{"compound": "Co₂NiSi₃Ti₃", "space_group": "#8", "system": "+0.75% equibiaxial strain in (001)", "method": "r²SCAN", "longest distance from Co to its first shell of neighbours [Å]": 2.569, "strain normal to the (001) plane [%]": -0.860}
{"compound": "CCo₂", "space_group": "#58", "system": "-1.5% uniaxial strain parallel to [100]", "method": "r²SCAN", "longest distance from Co to its first shell of neighbours [Å]": 1.890, "mean transverse strain [%]": 0.533}